Computed values

Formula & Symmetry & Case & Theory & Remark & Isotropic ¹⁷⁷Hf hyperfine coupling a [MHz] & Axial ¹⁷⁷Hf hyperfine coupling b (A∥ = a + 2b) [MHz] \\
\hline
monoclinic HfO$_2$ & P2$_1$/c & $\mathrm{W_{Hf}}$–$\mathrm{C_{O}}$, charge -1, spin 1/2, on the O site with 4 Hf at a mean 2.20 Å, about C1 symmetry, nucleus: Hf with 6 O at 2.06 to 2.24 Å and 1 C at 2.29 Å, 3.53 Å from the atom with the most spin & r2SCAN on HSE06 geometries & hardly checked against measurements for such a metal; the isotropic part lacks core polarization & -8.30 & -0.86 \\